wurtzite InAs in P63mc, (11-20) surface, 6.4 Å film | PBEsol | γ$_{surf}$ 0.52 J m⁻²; vs expt.: InAs (F-43m): surface energy 0.43 J/m² (single crystal, (110) face, indentation)
Pb$_3$Si$_5$ in #160, (11-20) surface plane, slab thickness = 8.6 Å | PBE | γ$_{surf}$ 0.46 J m⁻²